Calculated properties

## a free-standing (110) film of 6 cation layers cut from rutile (P42/mnm) TiO2, 2×1 cell, bare, doped with 1 Si for Ti per 38 Å² cell, dopants in the middle layers
r2SCAN+rVV10 results
remark: not checked against measurements
average ECN of Si: 5.7
⟨d_bond⟩ of Si: 1.814 Å
mean QTAIM charge of Si: 3.23 e
mean bond-vector change far from the dopant atoms: 0.01 Å